Computed values

DFT-r2SCAN gives the DyGaAl(11-20) surface (No. 194) a surface energy of 1.28 J m-2.